Computed values

Formula; Symmetry; Case; Theory; Remark; Result
MgSc2SnO6; R3; -; r²SCAN; without LO-TO splitting; highest optical phonon frequency at Γ 649 1/cm
D019 MoIr3; -; +1.5% uniaxial strain along [1-100]; GGA-PBEsol; -; "average DOS within approximately ±0.2 eV of the Fermi level 0.594 states/eV per atom; strain energy Es 5.197 meV/atom; stress along the uniaxial loading direction (positive for tension) 7.939 GPa"
CdZnSSe; P63mc; -2% biaxial strain in the (10-10) plane; HSE; -; "c lattice constant 13.12 Å; D_calc 5.043 g/cm^3; mean nearest-neighbour (NN) spacing 2.407 Å; shortest Cd–neighbor distance in the first coordination shell 2.515 Å; longest Cd–neighbour distance in the first coordination sphere 2.627 Å; strain along the (10-10) plane normal 1.946 %"
AlSe; -; ultrathin sheet; HSE06@PBE; -; valence band maximum below the vacuum level 6.25 eV
Ti4CrN4; I4/m; -; PET-OMat-S (machine-learned potential); -; formation energy per atom -1.47 eV atom⁻¹
CsCrTe2; R3m; +1% biaxial strain in the (0001) plane; AK13; -; magnetic moment per atom 0.75 μB/atom
In4GeS3; I4/mmm; at 2 GPa; GGA-PBEsol; -; average DOS within approximately ±0.2 eV of the Fermi level 0.255 states/eV per atom
Mg2ScPd9; R-3m; -; GGA-PBEsol; -; average DOS within approximately ±0.4 eV of the Fermi level 0.654 states/eV per atom